Computed values

Compound; Symmetry; System; Functional; Remark; Work function φ [eV]
RhPt₃(112̄0) surface; R3̄m; slab thickness = 8.2 Å; HSE12s; -; 5.34
CoNi; P-3m1; (10-11) surface, 8.2 Å film; PBEsol; -; 4.71
AgAl; P4/mmm; (100) surface, 12.8 Å film; vdW-DF; -; 3.99
NbW₆Mo₅(001) surface; Immm; slab thickness = 13.4 Å; PBEsol; -; 4.71
Hf₂VZn(110) surface; P4/mmm; slab thickness = 6.9 Å; PBEsol; doubtful; 4.35
NiCu₂Al₂; -; thin (010)-oriented layer, ~7 Å thick ({001} of the parent tetragonal lattice), outermost Al replaced by In; HSE06; -; 4.37
Mg₂YAu₂(100) surface; I4/mmm; slab thickness = 4.0 Å; WC; -; 3.31
ZrTiSi; -; thin (001)-oriented layer, ~7 Å thick, indexed on the ordered crystal's axes, outermost Zr replaced by Nb; PBEsol; -; 4.10
Rh5Al; -; (101) film, about 11 Å thick ({331} on the underlying cubic axes), with Co for the outermost Rh; HSE06; doubtful; 4.27
AuAg₈; -; thin (110)-oriented layer, approx. thickness: 12 Å, orientation: {100} (parent cubic basis), substitution: Cd for outermost Ag; HSE06; doubtful; 4.07
YTaAl(100) surface; P4/nmm; slab thickness = 10.1 Å; optB86b-vdW; -; 3.71
NbW₂Si₆(110) surface; I4/mmm; slab thickness = 6.8 Å; PBEsol; -; 4.26